{"compound": "amorphous In-Ga-Zn oxide (In:Ga:Zn = 3:1:1)", "system": "In atom (bonded to 5 O at 2.02 to 2.26 Å), defect-free, quenched sample 5", "method": "r²SCAN with semicore states", "remark": "such values missed their lab check, which had only other elements; a learned potential made the glass", "quadrupole coupling C_Q of ¹¹⁵In [MHz]": -249}
{"compound": "a-InZnO (In:Zn = 5:1)", "system": "In atom (bonded to 5 O at 2.07 to 2.32 Å), defect-free, quenched sample 6", "method": "r²SCAN with semicore states", "remark": "such values missed their lab check, which had only other elements; a learned potential made the glass", "quadrupole coupling C_Q of ¹¹⁵In [MHz]": -270}
{"compound": "a-InZnO (In:Zn = 1:1)", "system": "In atom (bonded to 5 O at 2.04 to 2.34 Å), defect-free, quenched sample 7", "method": "LAK on r²SCAN geometries", "remark": "such values missed their lab check, which had only other elements; a learned potential made the glass", "quadrupole coupling C_Q of ¹¹⁵In [MHz]": -343}
{"compound": "amorphous In-Ga-Zn oxide (In:Ga:Zn = 2:1:3)", "system": "In atom (bonded to 5 O at 2.06 to 2.28 Å), defect-free, quenched sample 5", "method": "r²SCAN with semicore states", "remark": "such values missed their lab check, which had only other elements; a learned potential made the glass", "quadrupole coupling C_Q of ¹¹⁵In [MHz]": -202}